With r²SCAN+rVV10, we obtain for Mg2GeTe4 in Pnma a volume of 30 Å³ per atom.
Calculations on Cs$_{2}$TeBrClF$_{4}$ in P$\bar{1}$ with r2SCAN yield a volume of 29 Å³ per atom.